First-principles data

When the (010) surface of InGaAs2 [Pca21] is calculated with r²SCAN+rVV10, the ionization potential is 5.21 eV.